Simulation summary

[r²SCAN] Al₂Ir₂Mn₂TaHf (P4̄m2, tetragonal): net magnetization = 0.00 μB per atom